Calculated properties

We ran r2SCAN on Mo at the Σ9 (114)[1-10] symmetric tilt grain boundary in bcc W (one solute atom per 0.85 nm²) (remark: not checked against measurements) and found that its FS segregation energy with the solute staying at the site exposed by cleavage, substitutional site in bulk W as zero (negative = bound) is -0.28 eV.
We ran RPBE//rev-vdW-DF2 on IrO(N,N'-dimethylacetamidinato) on the (111) surface of iridium (Me-amd: N,N'-dimethylacetamidinate) (remark: the same calculation in rev-vdW-DF2 missed its lab check) and found that its formation energy (reference states: Ir(s), CH<sub>4</sub>(g), NH<sub>3</sub>(g), H<sub>2</sub>O(g), H<sub>2</sub>(g)) is 6.82 eV.
When wurtzite AlN with Mg on 16.7% of the cation sites and Ta on 8.33% of the cation sites ((0001) film at -2% biaxial strain, one quasi-random Al36Mg8Ta4N48 cell, uniform polarization reversal through the layered hexagonal structure) is calculated with LDA (remark: the same calculation in r2SCAN+rVV10 missed its lab check; real films switch at far lower fields), the ideal coercive field from the steepest point of the switching energy profile, forward is 38.2 MV/cm and the intrinsic switching field from the maximum slope of the energy path, backward is 36.4 MV/cm.
We ran r2SCAN+rVV10 on a surface Hf atom (bonded to 6 O, and to O of the adsorbate; 3.3 Å below the adsorbate-free surface's top heavy atom) beside intact adsorbed CF3COOH on a-HfO<sub>2</sub> (6.7 OH/nm²) (coverage 0.84 per nm²) (remark: one small patch, and a learned potential made the glass; at best metastable, as a reacted form is lower; a bond of the surface opens) and found that its shortest Hf–O bond is 1.99 Å, its longest Hf–O bond length is 2.26 Å and its length of the Hf-O bond to the adsorbed species is 2.32 Å.
We ran HSE06 (relaxed in HSE06) on interstitial molecular N<sub>2</sub> in amorphous InGaZnO<sub>4</sub> quenched at 270 K/ps (at a site beside a void where it rests at charge 0 as an N2 molecule, with N bonded to In at 2.62 Å, and N bonded to no metal, Fermi level at the conduction band minimum, against N2 gas) (remark: a learned potential made the glass; not checked against measurements; without dispersion; one site in one model) and found that its formation energy in charge state 0 is 0.67 eV.
We ran r2SCAN on an O atom (neighbours Zn at 2.10 Å (which has 4 O), In at 2.11 Å (6 O), In at 2.11 Å (5 O); 2.42 Å from the defect) at interstitial H (charge 0; as H on metal; nearest metals Zn at 1.7 Å, Zn at 2.0 Å, In at 2.9 Å, In at 3.0 Å and In at 3.2 Å) in a-In–Ga–Zn–O with cation ratio In:Ga:Zn = 3:1:1 (remark: a learned potential made the glass; the structure isn't a minimum in HSE06; this form is never the stable one in HSE06) and found that its s-projected atomic spin population (PAW sphere) is 0.005 electrons and its p-orbital spin population in the atom's PAW sphere is 0.131 electrons.
We ran ωB97M(2) with measured sublimation enthalpies on the reaction Rh(acac)3(g) + 69/2 H2O2(g) → Rh(s) + 15 CO2(g) + 45 H2O(g) (acac: acetylacetonate) (remark: the same calculation in ωB97M-V missed its lab check) and found that its ΔH<sub>r</sub> at 298 K is -114.20 eV.
When SiH3(NMe2) adsorbed on bare anatase TiO2(101) (coverage 0.86 per nm², intact) is calculated with r2SCAN+rVV10 (remark: not checked against measurements), the energy of adsorption, negative when adsorption is favorable is -1.17 eV.
We ran r2SCAN+rVV10 on a 4-atom Cu cluster on α-cristobalite SiO2(101) with 4.9 Si-H per nm² (lowest form found, unreacted with the surface) (remark: this method missed its lab check; rests on an intact structure that is metastable against reacting with the surface) and found that its energy gain per atom on clustering of isolated adatoms (positive if clustering is favourable) is 1.76 eV, its energy to remove one atom from the cluster as an isolated adatom is 2.85 eV, its excess energy per atom relative to the bulk metal is 2.02 eV, its mean adsorption energy per atom relative to free atoms (positive = exothermic) is 2.11 eV and its binding energy relative to separate adsorbed clusters of 2 and 2 atoms (positive if bound) is 1.76 eV.
We ran HSE06 on the tetragonal P42/nmc phase of Hf<sub>0.5</sub>Zr<sub>0.5</sub>O<sub>2</sub> with 1.56% of the O sublattice left vacant without charge compensation (stress-free, one quasi-random Hf16Zr16O63 cell) (remark: not checked against measurements) and found that its one third of the trace of the optical dielectric tensor is 4.76.
When the gas-phase reaction CHCCCH → CHCCC + H is calculated with optB88-vdW//PBE0-D3(BJ), the ΔH<sub>rxn</sub> at 298 K is 525.1 kJ mol⁻¹.
We ran HSE06 (partly with r2SCAN force constants) + T-matrix and Boltzmann transport on a vanadium substitutional on Si in zinc-blende SiC (charge +1, no free-carrier scattering, 1e20 defects/cm³) (remark: the same calculation in r2SCAN missed its lab check on dopants that give free carriers; may not be converged in the phonon mesh; from a small supercell, whose images affect the defect strongly) and found that its κ<sub>lat</sub> at 300 K with the defects modeled as pure mass disorder is 364 W/m·K.
When an ordered monolayer of the amine C8H19N (R-NH2 → RNH2*, R = octyl) on clean Cu(111) (5.21 molecules per nm², 2 per cell) is calculated with rev-vdW-DF2 (remark: this kind of calculation missed its lab check; such changes were mostly too negative; not every molecule is bonded to the surface), the change in work function after coating (Δφ) is -1.97 eV.
We ran r2SCAN+rVV10 on the etch step (*Ge)2(*SiH)GeF + HF(g) → (*Ge)(*SiH)GeF2 + *GeH (HF breaking the Ge-Ge back bond) on Si<sub>0.5</sub>Ge<sub>0.5</sub>(100)-(2×1), with one H on each dimer atom (1.22 nm² cell) (remark: this method missed its lab check on barriers; one random arrangement of the alloy) and found that its energy barrier from the adsorbed state is 1.70 eV, its E<sub>TS</sub> relative to the separated reactants is 1.15 eV and its energy barrier for the back reaction is 1.22 eV.
When [Cr(C<sub>3</sub>H<sub>4</sub>N<sub>2</sub>)(H<sub>2</sub>O)<sub>5</sub>]3+ (solvent: water) (octahedral, quartet, ligand bound by 1 ring N, protonated at ring N; ligand, in any protonation state: pyrazole) is calculated with B3LYP-D4/C-PCM with no outer waters, the highest harmonic vibrational frequency is 3787 cm^-1.
We ran HSE06-D3(BJ)//r2SCAN+rVV10 on a neutral C atom on N's site in clean GaN(10-10), strained by −3.0% in its plane (1.24 nm² cell) (remark: r2SCAN+rVV10 missed its lab check) and found that its segregation energy from the 6th layer to the outermost layer, negative when segregation is favoured is -0.83 eV, its E<sub>seg</sub>(6→2), negative = favourable is -0.25 eV, its segregation energy from the sixth atomic layer to the third atomic layer, negative if favourable is -0.15 eV and its E<sub>seg</sub>, 6th → 4th layer (negative if favorable) is 0.06 eV.